{"formula": "CaIn6", "sg": "P4/nbm", "xc": "r2SCAN", "Ca 3d partial density of states at the Fermi level per eV per Ca atom": 0.37, "In 5s partial density of states at the Fermi level per eV per In atom": 0.064, "In 5p partial density of states at the Fermi level per eV per In atom": 0.29}